Simulation summary

With r²SCAN, we obtain for a neutral vacancy on the Cl sublattice in cubic InScFr₂Cl₆ (No. 225) (30-atom supercell, referenced to the pure elements) an E_f of 3.9 eV.

With PBEsol+SOC, we obtain for a (0001) film of Au₄Nb (~12 Å thick ({111} of the parent cubic lattice), outermost Au replaced by Hg) an electronic DOS in a window of about ±0.2 eV centered on the Fermi energy of 0.611 states/eV per atom.